Calculated properties

SrLaMnSbO6 (space group Pc) was studied in r²SCAN+U and HSE06, where its elastic constant C11 equals 236 GPa, its elastic constant C12 equals 102 GPa, its elastic constant C13 equals 112 GPa, its elastic constant C22 equals 204 GPa, its elastic constant C23 equals 99.9 GPa and its elastic constant C33 equals 221 GPa.

AgMnV2O7 (space group C2) was studied in r²SCAN+U and HSE06, where its elastic constant C44 equals 42.9 GPa, its elastic constant C55 equals 50.4 GPa, its elastic constant C66 equals 16.8 GPa, its elastic constant C15 equals 8.5 GPa, its elastic constant C25 equals 23.7 GPa and its elastic constant C35 equals 28.7 GPa.

Zn3SeS2 (space group Cc) was studied in r²SCAN, where its elastic constant C46 equals -12.5 GPa.

Ca4Al2Si2O11 (space group C2) was studied in r²SCAN, where its elastic constant C44 equals 75.9 GPa, its elastic constant C55 equals 75.2 GPa, its elastic constant C66 equals 92.2 GPa, its elastic constant C15 equals 16.5 GPa, its elastic constant C25 equals -18.4 GPa and its elastic constant C35 equals -0.7 GPa.

Cu3POSe3 (space group Cm) was studied in r²SCAN, where its elastic constant C46 equals -8.8 GPa.

Within r²SCAN, suolunite (Ca2Si2O5(OH)2·H2O) is found to have an elastic constant C44 of 46.1 GPa, an elastic constant C55 of 47.8 GPa and an elastic constant C66 of 47.3 GPa.

Co3CrSe4 (space group P-43m) was studied in r²SCAN+U and HSE06, where its elastic constant C46 equals 1.8 GPa.

ordered Sr0.5Ca0.5GeN2 (space group I-4) was studied in r²SCAN, where its elastic constant C11 equals 288 GPa, its elastic constant C12 equals 75.6 GPa, its elastic constant C13 equals 91.2 GPa, its elastic constant C33 equals 119 GPa, its elastic constant C44 equals 81.9 GPa and its elastic constant C66 equals 35.5 GPa.

Within r²SCAN, ZrPtSn (space group F-43m) is found to have an elastic constant C11 of 228 GPa, an elastic constant C12 of 106 GPa and an elastic constant C44 of 77.4 GPa.

Within r²SCAN, Hf2Ni2AlSb (space group I-42d) is found to have an elastic constant C11 of 268 GPa, an elastic constant C12 of 77.8 GPa, an elastic constant C13 of 75.6 GPa, an elastic constant C33 of 262 GPa, an elastic constant C44 of 83.0 GPa and an elastic constant C66 of 83.1 GPa.

Within r²SCAN+rVV10 and PBEsol+U, ZnMnIn4S8 (space group Cm) is found to have an elastic constant C46 of 2.4 GPa.

Within r²SCAN, ordered PbZr0.75Ti0.25O3 (space group Cm) is found to have an elastic constant C46 of 15.7 GPa.

molybdenum dinitride (space group P-6m2) was studied in r²SCAN, where its elastic constant C11 equals 552 GPa, its elastic constant C12 equals 188 GPa, its elastic constant C13 equals 191 GPa, its elastic constant C33 equals 1008 GPa and its elastic constant C44 equals 213 GPa.

Within r²SCAN+U and HSE06, CaV4O10 (space group Pmm2) is found to have an elastic constant C44 of 20.7 GPa, an elastic constant C55 of 31.7 GPa and an elastic constant C66 of 63.5 GPa.

Within r²SCAN, CuAu-ordered InGaP2 (space group P-4m2) is found to have an elastic constant C11 of 142 GPa, an elastic constant C12 of 29.3 GPa, an elastic constant C13 of 57.3 GPa, an elastic constant C33 of 119 GPa, an elastic constant C44 of 55.8 GPa and an elastic constant C66 of 29.2 GPa.

TeOF2 (space group P21) was studied in r²SCAN, where its elastic constant C44 equals 21.5 GPa, its elastic constant C55 equals 8.6 GPa, its elastic constant C66 equals 37.1 GPa, its elastic constant C15 equals 3.7 GPa, its elastic constant C25 equals -2.8 GPa and its elastic constant C35 equals 6.7 GPa.

Within r²SCAN, Ta12MoO33 (space group C2) is found to have an elastic constant C44 of 56.1 GPa, an elastic constant C55 of 98.2 GPa, an elastic constant C66 of 52.2 GPa, an elastic constant C15 of -54.4 GPa, an elastic constant C25 of -3.5 GPa and an elastic constant C35 of 60.3 GPa.

melilite-type Y2Be2GeO7 was studied in r²SCAN, where its elastic constant C11 equals 293 GPa, its elastic constant C12 equals 127 GPa, its elastic constant C13 equals 91.5 GPa, its elastic constant C33 equals 289 GPa, its elastic constant C44 equals 76.6 GPa and its elastic constant C66 equals 105 GPa.

Ag2HgGeSe2S2 (space group C2) was studied in r²SCAN+rVV10 and r²SCAN, where its elastic constant C44 equals 14.4 GPa, its elastic constant C55 equals 11.5 GPa, its elastic constant C66 equals 19.5 GPa, its elastic constant C15 equals -4.9 GPa, its elastic constant C25 equals -1.4 GPa and its elastic constant C35 equals 5.2 GPa.

Within r²SCAN, Na2PtSe2 (space group Cmc21) is found to have an elastic constant C11 of 125 GPa, an elastic constant C12 of 23.7 GPa, an elastic constant C13 of 20.4 GPa, an elastic constant C22 of 49.6 GPa, an elastic constant C23 of 24.5 GPa and an elastic constant C33 of 47.1 GPa.

Within r²SCAN+rVV10 and r²SCAN, aluminium monotelluride (space group R3m) is found to have an elastic constant C11 of 77.7 GPa, an elastic constant C12 of 20.7 GPa, an elastic constant C13 of 8.9 GPa, an elastic constant C33 of 27.7 GPa, an elastic constant C44 of 8.4 GPa and an elastic constant C14 of 2.1 GPa.

Ca6Co(CN2)2N3 (space group P21212) was studied in r²SCAN and PBEsol+U, where its elastic constant C11 equals 133 GPa, its elastic constant C12 equals 48.7 GPa, its elastic constant C13 equals 40.9 GPa, its elastic constant C22 equals 76.0 GPa, its elastic constant C23 equals 27.6 GPa and its elastic constant C33 equals 133 GPa.

In2SeS2 (space group I41md) was studied in r²SCAN+rVV10 and r²SCAN, where its elastic constant C11 equals 45.8 GPa, its elastic constant C12 equals 8.6 GPa, its elastic constant C13 equals 10.2 GPa, its elastic constant C33 equals 35.9 GPa, its elastic constant C44 equals 13.6 GPa and its elastic constant C66 equals 6.1 GPa.

YSc(AsO4)2 (space group I-4m2) was studied in r²SCAN, where its elastic constant C11 equals 255 GPa, its elastic constant C12 equals 49.2 GPa, its elastic constant C13 equals 103 GPa, its elastic constant C33 equals 344 GPa, its elastic constant C44 equals 73.5 GPa and its elastic constant C66 equals 26.3 GPa.